[DFT-r2SCAN] YPtSn (P-62m), (0001) surface, ending in Pt2Sn3 over Y3Pt and, on the other side, ending in Y3Pt over Pt2Sn3: averaged surface energy E_surf = 1.51 J/m2, isotropic part of the mean tensile surface stress = 0.9 N/m